Calculated properties

[r2SCAN+rVV10] Cu2WSe4 (I-42m, no. 121): volume = 23 Å³/atom
[r2SCAN meta-GGA] LuAuO2 (R-3m, no. 166): electronic permittivity by r2SCAN = 5.45
[ensemble Monte Carlo (on r2SCAN's valleys corrected by HSE06)] ScInS3 (Cmc2_1, no. 36): electron mobility along the field by Monte Carlo = 10 cm²/(V s), mean energy of electrons at 100 kV/cm = 0.048 eV, mean velocity of electrons over their first 50 nm at 100 kV/cm = 0.09 10⁷ cm/s, drift velocity of electrons at 100 kV/cm = 0.09 10⁷ cm/s
[r2SCAN meta-GGA] SmMn2O5 (Pbam): density = 6.28 g/cm³, energy above competing phases = -83 meV/atom; vs experimental value: density 6.25 g/cm³ (X-ray)